Compound  Symmetry  Case  Method  Theoretical gap at face [eV]
AgSiTeO6  C2/c  (010) surface, ending in Si over 2 O and 2 O  r2SCAN meta-GGA  0.44